DFT results

N_O + H near the interface of amorphous HfO2 on amorphous In3GaZn2O8, 6.4 Å from interface 1 on the amorphous In3GaZn2O8 side / HSE06 (remark: one site in one model; not checked against measurements) / binding energy (positive if bound) relative to interstitial H 6.3 Å into the amorphous In3GaZn2O8 (Fermi level at the CBM of amorphous In3GaZn2O8): 0.82 eV